Task: estimate the r2SCAN+rVV10 result for a top Co atom (originally bonded to 5 Cl) carrying 2 THF on CoCl2(10-14) (1.49 nm² cell).
Answer: q<sub>Bader</sub>(Co) 1.30 e, summed ligand Bader charge 0.10 e, Co atom outward displacement 0.86 Å, bond length from the Co atom to its nearest bonded surface atom 2.37 Å and remaining surface coordination of the Co atom, ligands excluded 3

Task: estimate the r2SCAN+rVV10 result for the added Co atom (originally bonded to 3 Co) carrying 2 Cl and 1 NH3 on Co(0001) with a single adatom (lateral cell area of 1.31 nm²) (remark: a state may be metastable).
Answer: q<sub>Bader</sub>(Co) 0.57 e, summed ligand Bader charge -1.12 e, Co atom outward displacement 0.14 Å, bond length from the Co atom to its nearest bonded surface atom 2.26 Å and remaining surface coordination of the Co atom, ligands excluded 3

Task: estimate the r2SCAN+rVV10 result for Co<sub>Cd</sub> in wurtzite CdSe (P6<sub>3</sub>mc).
Answer: Bader charge of the Co atom in charge state +1 0.90 e and Bader charge of the Co atom in charge state 0 0.85 e

Q: What does r2SCAN meta-GGA give for Co<sub>Zr</sub> in monoclinic ZrO<sub>2</sub> (P2<sub>1</sub>/c) (remark: this charge state isn't settled)?
A: The Bader charge of the Co atom in charge state 0 is 1.67 e.